According to MACE-MPA-0+D3(BJ) (machine-learned potential), AlCu2GaS4 [I-4] has a formation energy of -0.8 eV/atom.
At the PBE+U level, Li4Na2O7V2 [C2] shows a formation energy of -2.2 eV/atom.
According to DFT (PBE), C4Nb3Ta [Pmmm] has a formation energy of -0.6 eV/atom.
According to DFT-LDA, ZnSO4 [F-43m] (remark: doubtful: it includes the strain energy of another functional's geometry) has a formation energy of -1.6 eV/atom. Experiment gives ZnSO4 (phase not stated) a formation enthalpy of -982.8 kJ/mol (298 K, anhydrous).
According to DFT-LDA, BN2Sb [P-6m2] has a formation energy of 1.1 eV/atom.
At the rev-vdW-DF2 level, IPW [P-6m2] shows a formation energy of 0.2 eV/atom.
At the DFT (PBEsol) level, Ge5Sn3 [P-43m] shows a formation energy of 0.0 eV/atom.
According to DFT-LDA, FeN3Th2 [Immm] has a formation energy of -1.6 eV/atom.